## H-phase Ti2CS, (10-10) surface, top layer S (out of Ti2S), then 2 Ti (out of Ti2S) and 2 C
r²SCAN results
Δz of surface S (positive away from the slab center): 0.07 Å